* ZrO2:V,N (P21/c monoclinic) with 12.5% cation-site V and 6.25% anion-site N, unstressed, disorder represented by a single Zr28V4O60N4 quasirandom cell: r2SCAN+rVV10 (remark: not checked against measurements) bulk modulus (Voigt–Reuss–Hill average) 200 GPa, G_VRH 82 GPa
* polar orthorhombic (Pca21) ZrO2 with Al on 6.25% of the cation sites, compensating vacancies on 1.56% of the O sites and uncompensated vacancies on 3.12% of the O sites, stress-free, one quasi-random Zr30Al2O61 cell: LDA (remark: not checked against measurements) bulk modulus (Voigt–Reuss–Hill average) 213 GPa, G_VRH 90 GPa
* Be-doped polar orthorhombic ZrO2 (Pca2₁) with Be on 3.12% of cation sites and charge-compensating vacancies on 1.56% of O sites, unstressed, disorder represented by a single Zr31BeO63 quasirandom cell: r2SCAN+rVV10 (remark: not checked against measurements; uncertain, as one strain is very soft) bulk modulus (Voigt–Reuss–Hill average) 196 GPa, G_VRH 99 GPa
* polar o-HfO2 co-doped on the cation sublattice with La (12.5%) and Ta (12.5%), unstressed, disorder represented by a single Hf24La4Ta4O64 quasirandom cell: PBEsol (remark: not checked against measurements; the polar phase is strongly distorted; uncertain, as one strain is very soft) bulk modulus (Voigt–Reuss–Hill average) 144 GPa, G_VRH 67 GPa
* polar orthorhombic Hf0.5Zr0.5O2 whose cation sites are 6.25% Al and 6.25% Y, with 3.12% of the O sites vacant to compensate, unstressed, disorder represented by a single Hf14Zr14Al2Y2O62 quasirandom cell: r2SCAN+rVV10 (remark: not checked against measurements; uncertain, as one strain is very soft) bulk modulus (Voigt–Reuss–Hill average) 203 GPa, G_VRH 80 GPa
* polar orthorhombic HfO2 whose cation sites are 12.5% Gd and 6.25% Ce, with 3.12% of the O sites vacant to compensate, unstressed, disorder represented by a single Hf26Gd4Ce2O62 quasirandom cell: r2SCAN+rVV10 (remark: not checked against measurements; the polar phase is strongly distorted) bulk modulus (Voigt–Reuss–Hill average) 216 GPa, G_VRH 90 GPa
* Lu-doped polar orthorhombic HfO2 (Pca2₁) with Lu on 12.5% of cation sites and charge-compensating vacancies on 3.12% of O sites, unstressed, disorder represented by a single Hf28Lu4O62 quasirandom cell: r2SCAN+rVV10 (remark: not checked against measurements) bulk modulus (Voigt–Reuss–Hill average) 217 GPa, G_VRH 96 GPa
* polar orthorhombic HfO2 whose cation sites are 6.25% La and 3.12% Si, with 1.56% of the O sites vacant to compensate, unstressed, disorder represented by a single Hf29La2SiO63 quasirandom cell: HSE06 (remark: not checked against measurements; a more distorted form of the stress-free polar phase is lower) bulk modulus (Voigt–Reuss–Hill average) 195 GPa, G_VRH 95 GPa
* Zn-doped monoclinic ZrO2 (P21/c) with Zn on 6.25% of cation sites and charge-compensating vacancies on 3.12% of O sites, unstressed, disorder represented by a single Zr30Zn2O62 quasirandom cell: r2SCAN+rVV10 (remark: not checked against measurements) bulk modulus (Voigt–Reuss–Hill average) 175 GPa, G_VRH 85 GPa
* polar orthorhombic (Pca21) HfO2 with Sm on 18.8% of the cation sites and compensating vacancies on 4.69% of the O sites, stress-free, one quasi-random Hf26Sm6O61 cell: r2SCAN+rVV10 (remark: not checked against measurements; the polar phase is strongly distorted) bulk modulus (Voigt–Reuss–Hill average) 208 GPa, G_VRH 91 GPa
* polar orthorhombic (Pca21) HfO2 with Si on 3.12% of the cation sites, stress-free, one quasi-random Hf31SiO64 cell: HSE06 (remark: not checked against measurements) bulk modulus (Voigt–Reuss–Hill average) 194 GPa, G_VRH 104 GPa
* Sb-doped polar orthorhombic Hf0.5Zr0.5O2 (Pca2₁) with Sb on 6.25% of cation sites and charge-compensating vacancies on 1.56% of O sites, unstressed, disorder represented by a single Hf15Zr15Sb2O63 quasirandom cell: HSE06 (remark: not checked against measurements) bulk modulus (Voigt–Reuss–Hill average) 196 GPa, G_VRH 104 GPa
* tetragonal (P42/nmc) HfO2 with La on 6.25% of the cation sites, Gd on 6.25% of the cation sites and compensating vacancies on 3.12% of the O sites, stress-free, one quasi-random Hf28La2Gd2O62 cell: r2SCAN+rVV10 (remark: not checked against measurements; the tetragonal cell is distorted, and is tetragonal only on average) bulk modulus (Voigt–Reuss–Hill average) 213 GPa, G_VRH 76 GPa
* Sc-doped polar orthorhombic HfO2 (Pca2₁) with Sc on 18.8% of cation sites and charge-compensating vacancies on 4.69% of O sites, unstressed, disorder represented by a single Hf26Sc6O61 quasirandom cell: LDA (remark: not checked against measurements; the polar phase is strongly distorted; a more distorted form of the stress-free polar phase is lower) bulk modulus (Voigt–Reuss–Hill average) 196 GPa, G_VRH 85 GPa
* cerium-doped HfO2 in the polar Pca2_1 phase, Ce on 3.12% of cation sites, unstressed, disorder represented by a single Hf31CeO64 quasirandom cell: HSE06 (remark: not checked against measurements) bulk modulus (Voigt–Reuss–Hill average) 220 GPa, G_VRH 117 GPa
* monoclinic (P21/c) ZrO2 with Se on 1.56% of the anion sites, no applied stress or strain, modeled with a Zr32O63Se cell: r2SCAN+rVV10 (remark: not checked against measurements) bulk modulus (Voigt–Reuss–Hill average) 171 GPa, G_VRH 94 GPa
* (Lu, Ta)-codoped t-ZrO2 (P42/nmc) with dopants on 3.12% and 3.12% of cation sites, respectively, unstressed, disorder represented by a single Zr30LuTaO64 quasirandom cell: r2SCAN+rVV10 (remark: not checked against measurements) bulk modulus (Voigt–Reuss–Hill average) 193 GPa, G_VRH 67 GPa
* polar orthorhombic ZrO2 whose cation sites are 3.12% Ga and 3.12% Sc, with 1.56% of the O sites vacant to compensate, unstressed, disorder represented by a single Zr30GaScO63 quasirandom cell: r2SCAN+rVV10 (remark: not checked against measurements) bulk modulus (Voigt–Reuss–Hill average) 205 GPa, G_VRH 98 GPa
* Ni-doped monoclinic HfO2 (P21/c) with Ni on 3.12% of cation sites and charge-compensating vacancies on 1.56% of O sites, unstressed, disorder represented by a single Hf31NiO63 quasirandom cell: r2SCAN+rVV10 (remark: not checked against measurements) bulk modulus (Voigt–Reuss–Hill average) 195 GPa, G_VRH 99 GPa
* monoclinic P21/c phase of Hf0.5Zr0.5O2 with 3.12 cat.% Si and an uncompensated O-vacancy site fraction of 1.56%, unstressed, disorder represented by a single Zr16Hf15SiO63 quasirandom cell: r2SCAN+rVV10 (remark: not checked against measurements) bulk modulus (Voigt–Reuss–Hill average) 169 GPa, G_VRH 88 GPa
* Ca-doped monoclinic ZrO2 (P21/c) with Ca on 6.25% of cation sites and charge-compensating vacancies on 3.12% of O sites, unstressed, disorder represented by a single Zr30Ca2O62 quasirandom cell: r2SCAN+rVV10 (remark: not checked against measurements) bulk modulus (Voigt–Reuss–Hill average) 197 GPa, G_VRH 85 GPa
* Zn-doped polar orthorhombic Hf0.5Zr0.5O2 (Pca2₁) with Zn on 3.12% of cation sites and charge-compensating vacancies on 1.56% of O sites, unstressed, disorder represented by a single Zr16Hf15ZnO63 quasirandom cell: r2SCAN+rVV10 (remark: not checked against measurements) bulk modulus (Voigt–Reuss–Hill average) 211 GPa, G_VRH 106 GPa
* polar orthorhombic (Pca21) Hf0.5Zr0.5O2 with Ca on 6.25% of the cation sites and W on 6.25% of the cation sites, stress-free, one quasi-random Hf14Zr14Ca2W2O64 cell: r2SCAN+rVV10 (remark: not checked against measurements) bulk modulus (Voigt–Reuss–Hill average) 201 GPa, G_VRH 105 GPa
* polar orthorhombic (Pca21) Hf0.25Zr0.75O2, stress-free, one quasi-random Zr24Hf8O64 cell: r²SCAN (remark: not checked against measurements) bulk modulus (Voigt–Reuss–Hill average) 210 GPa, G_VRH 110 GPa